{"formula": "monoclinic hafnium dioxide", "sg": "P21/c, no. 14", "case": "S_O-V_O pair, charge -1, spin 1/2, on the O site with 3 Hf at a mean 2.08 Å and the O site with 3 Hf at a mean 2.08 Å, about C1 symmetry, nucleus: Hf with 7 O at 2.07 to 2.26 Å, 3.09 Å from the atom with the most spin", "xc": "DD-PBE0 on HSE06 geometries", "remark": "hardly checked against measurements for such a metal; this charge is never the stable one; the orbital term is left out, and may be large; the isotropic part lacks core polarization", "isotropic ¹⁷⁷Hf hyperfine coupling a [MHz]": -15.6, "axial ¹⁷⁷Hf hyperfine coupling b (A∥ = a + 2b) [MHz]": 6.60}